{"compound": "aqueous-phase [Au(C2H9N2)(OH)]+", "system": "linear, singlet, ligand bound by 1 amine N, protonated at amine N; ligand, in any protonation state: ethylenediamine", "method": "ωB97M-V/SMD//B3LYP-D4 with 12 explicit outer waters", "intrinsic atomic orbital charge summed over the explicit outer waters [e]": 0.08}
{"compound": "SbOCl(OH)4²⁻ ion in water solution", "system": "octahedral, singlet", "method": "ωB97M-V/SMD//B3LYP-D4 with 12 explicit outer waters", "intrinsic atomic orbital charge summed over the explicit outer waters [e]": -0.59}
{"compound": "aqueous-phase [MgCl(H2O)5]+", "system": "octahedral, singlet", "method": "ωB97M-V/SMD//B3LYP-D4 with 12 explicit outer waters", "intrinsic atomic orbital charge summed over the explicit outer waters [e]": 0.38}
{"compound": "aqueous [Hf(HO2)2(OH)2(H2O)2]", "system": "pentagonal bipyramidal, singlet, ligand bound by 2 O and 1 OH, protonated at O and coordinated O; ligand, in any protonation state: peroxide", "method": "ωB97M-V/SMD//B3LYP-D4 with 12 explicit outer waters", "intrinsic atomic orbital charge summed over the explicit outer waters [e]": 0.10}
{"compound": "ZnF4²⁻ ion in water solution", "system": "tetrahedral, singlet", "method": "ωB97M-V/SMD//B3LYP-D4 with 12 explicit outer waters", "intrinsic atomic orbital charge summed over the explicit outer waters [e]": -0.58}
{"compound": "[HfF(OH)4(H2O)2]⁻ in aqueous solution", "system": "capped trigonal prismatic, singlet", "method": "ωB97M-V/SMD//B3LYP-D4 with 12 explicit outer waters", "intrinsic atomic orbital charge summed over the explicit outer waters [e]": -0.52}
{"compound": "Ti(PO4)(OH)3(H2O)²⁻ ion in water solution", "system": "octahedral, singlet, ligand bound by 2 phosphoryl O; ligand, in any protonation state: phosphate", "method": "ωB97M-V/SMD//B3LYP-D4 with 12 explicit outer waters", "intrinsic atomic orbital charge summed over the explicit outer waters [e]": -0.40}
{"compound": "[Y(C2H3O2)(H2O)6]²⁺(aq)", "system": "dodecahedral, singlet, ligand bound by 2 carboxyl O; ligand, in any protonation state: acetate", "method": "ωB97M-V/SMD//B3LYP-D4 with 12 explicit outer waters", "intrinsic atomic orbital charge summed over the explicit outer waters [e]": 0.60}
{"compound": "[Al(C3H2O4)2(H2O)2]⁻ in aqueous solution", "system": "octahedral, singlet, ligand bound by 4 carboxyl O; ligand, in any protonation state: malonate", "method": "ωB97M-V/SMD//B3LYP-D4 with 12 explicit outer waters", "intrinsic atomic orbital charge summed over the explicit outer waters [e]": -0.14}
{"compound": "aqueous [Cd(CH2N5)(H2O)5]⁺", "system": "octahedral, singlet, ligand bound by 1 ring N; ligand, in any protonation state: 5-aminotetrazolate", "method": "ωB97M-V/SMD//B3LYP-D4 with 12 explicit outer waters", "intrinsic atomic orbital charge summed over the explicit outer waters [e]": 0.33}
{"compound": "aqueous species Ga(C3H10N2)(H2O)4³⁺", "system": "octahedral, singlet, ligand bound by 2 amine N; ligand, in any protonation state: 1,3-diaminopropane", "method": "ωB97M-V/SMD//B3LYP-D4 with 12 explicit outer waters", "intrinsic atomic orbital charge summed over the explicit outer waters [e]": 0.70}
{"compound": "aqueous species Ru(C2H3N3)(H2O)5³⁺", "system": "octahedral, doublet, ligand bound by 1 ring N, protonated at ring N; ligand, in any protonation state: 1,2,3-triazole", "method": "ωB97M-V/SMD//B3LYP-D4 with 12 explicit outer waters", "intrinsic atomic orbital charge summed over the explicit outer waters [e]": 0.89}
{"compound": "[Ge(C4H4O6)(OH)2(H2O)] in water", "system": "trigonal bipyramidal, singlet, ligand bound by 1 alcohol O and 1 carboxyl O, protonated at alcohol O and carboxyl O; ligand, in any protonation state: L-tartrate", "method": "ωB97M-V/SMD//B3LYP-D4 with 12 explicit outer waters", "intrinsic atomic orbital charge summed over the explicit outer waters [e]": 0.10}
{"compound": "aqueous-phase [Au(NH2OH)(H2O)]+", "system": "linear, singlet, ligand bound by 1 amine N, protonated at O on N; ligand, in any protonation state: hydroxylamine", "method": "ωB97M-V/SMD//B3LYP-D4 with 12 explicit outer waters", "intrinsic atomic orbital charge summed over the explicit outer waters [e]": 0.34}
{"compound": "aqueous [RuO(O2)(OH)3]⁻", "system": "trigonal bipyramidal, triplet, ligand bound by 1 O; ligand, in any protonation state: peroxide", "method": "ωB97M-V/SMD//B3LYP-D4 with 12 explicit outer waters", "remark": "a ligand is largely a radical, so the oxidation state is only formal", "intrinsic atomic orbital charge summed over the explicit outer waters [e]": -0.22}
{"compound": "[MnF2(OH)(H2O)3]⁻ in aqueous solution", "system": "octahedral, sextet", "method": "ωB97M-V/SMD//B3LYP-D4 with 12 explicit outer waters", "intrinsic atomic orbital charge summed over the explicit outer waters [e]": -0.40}